DFT results

## CaInGa (C2/m)
r2SCAN results
calcium electric field gradient (Vzz): 0.59 ×10²¹ V/m²
electric field gradient asymmetry η at the calcium nucleus: 0.08
magnitude of the Ca quadrupole coupling constant: 0.579 MHz
highest ν_NQR(Ca): 0.124 MHz
indium electric field gradient (Vzz): 6.03 ×10²¹ V/m²
electric field gradient asymmetry η at the indium nucleus: 0.67

## Al16 Hf6 Os7 (Fm-3m)
r2SCAN results
L*: 76
CIELAB a*: 2
CIELAB b*: -2
chroma C*: 3

## Ga2 Pd1 Rh3 (Pmc21)
r2SCAN results
Rh 4d orbital occupancy per atom: 8.3
Rh 4d-band center vs. EF (occupied states): -2.46 eV
Pd 4d orbital occupancy per atom: 9.2
Pd 4d-band center vs. EF (occupied states): -3.17 eV
Ga 4s orbital occupancy per atom: 1.1
Ga 4s-band center vs. EF (occupied states): -7.27 eV

## Ag5 Au1 Te4 (C2/m)
r2SCAN+rVV10 results
bare Drude plasma energy: 2.42 eV
minimum unscreened plasma energy over polarizations: 0.79 eV
position of the lowest plasmon resonance: 11.20 eV
αs (opaque sample): 58 %
light transmittance τv of a 10 nm layer: 33 %
width of the hyperbolic region: 0.00 eV